Simulation summary

When In10N2As5PSb2 (space group Pm) is calculated with r2SCAN (remark: doubtful: it includes the strain energy of another functional's geometry), the formation energy from the elements is -0.12 eV per atom. When the (010) surface plane of MoW$_4$Nb (space group Amm2, #38) (film 4.7 angstroms in thickness) is calculated with HSE06, the DOS near E$_F$ (about ±0.2 eV) is 0.450 states/eV per atom.